{"formula": "monoclinic ZrO₂", "sg": "P2₁/c", "case": "calcium incorporated on the zirconium sublattice adjacent to titanium incorporated on the zirconium sublattice, charge -1, spin 1/2, about C1 symmetry, nucleus: O with 1 Ti at 1.86 Å, 1 Zr at 2.14 Å and 1 Ca at 2.56 Å, 2.17 Å from the atom with the most spin", "xc": "PBEsol on HSE06 geometries", "remark": "this charge is never the stable one", "isotropic ¹⁷O hyperfine coupling a [MHz]": -33.2, "axial ¹⁷O hyperfine coupling b (A∥ = a + 2b) [MHz]": -55.7, "quadrupole coupling eQVzz/h of ¹⁷O [MHz]": -5.40, "net spin on the atom (in its Voronoi cell) [electrons]": 0.367}
{"formula": "bare α-quartz SiO2(0001), closed by siloxane bridges", "case": "Cl atom (bonded to Al; one of 3 alike) of intact adsorbed AlCl3, coverage 0.70 per nm²", "xc": "PBEsol ΔSCF on r²SCAN+rVV10 geometries", "remark": "its lab check passed, but had no case like this", "core-level Cl 2p3/2 binding energy (from the vacuum level of the adsorbate-free surface, calibrated to one measured line) [eV]": 204.51}